Calculated properties

| Compound | Space group | System | Functional | Remark | Result |
|---|---|---|---|---|---|
| YTlGeBr6 | P312 | (11-20) surface, 10.8 Å film | LDA | - | calculated lowest direct band-gap energy E<sub>dir</sub> 3.140 eV |
| cubic Al<sub>2</sub>Sc<sub>6</sub>O | Fm-3m | - | PBEsol | - | Poisson's ratio (Voigt–Reuss–Hill average) 0.240; longitudinal acoustic velocity (polycrystalline average) 6.781 km/s; transverse elastic wave velocity in the polycrystal 3.966 km/s; Debye temperature from elastic constants 494.3 K |
| monoclinic Zn<sub>4</sub>Cd<sub>4</sub>SSe<sub>7</sub> | Pm | substitutional Hg on the Cd site (site 4 of 4), 1 in 8 | r2SCAN+D4 | - | substitutional energy 1.04 eV |
| tetragonal Mg<sub>2</sub>BaSb<sub>2</sub> | I4/mmm | neutral vacant Sb site, 45-atom cell, from the pure elements | r²SCAN | - | defect formation energy 3.04 eV |
| monoclinic ordered Si<sub>0.75</sub>Ge<sub>0.25</sub>S | Cm | - | SevenNet-l3i5 (machine-learned potential) | doubtful: it includes the strain energy of another functional's geometry | E<sub>mix</sub> (ref. SiS and GeS, both Cmc21) 3.802 meV/atom |
| rhombohedral SnZr<sub>4</sub>S<sub>8</sub> | R-3m | neutral interstitial S, 26-atom cell, from the pure elements | HSE06 | doubtful: it includes the strain energy of another functional's geometry | defect formation energy 1.08 eV |
| triclinic Al<sub>2</sub>AgCuS<sub>3</sub>Te | P1 | - | PBEsol | - | atomic volume 21.3 Å^3/atom |
| TlSe-type In<sub>0.5</sub>Ga<sub>0.5</sub>Te | I4/mcm | substitutional Sn on the In site, 1 in 8 | WC | doubtful: the cell's symmetry or starting geometry may have kept it from a lower structure | substitutional energy 0.41 eV |